Formula & Symmetry & Method & Result \\
\hline
orthorhombic Ni5AgSn2 & Amm2 & PBEsol & lowest optical phonon frequency at Γ (imaginary shown as negative) 68.40 cm⁻¹; electron-phonon mass enhancement parameter λ 0.178; electron mean free path λ (300 K) 10.51 nm \\
Zr6IrPd & I4/mmm & PET-OMat-S (machine-learned potential) & lowest optical phonon frequency at Γ (imaginary shown as negative) 59.94 cm⁻¹ \\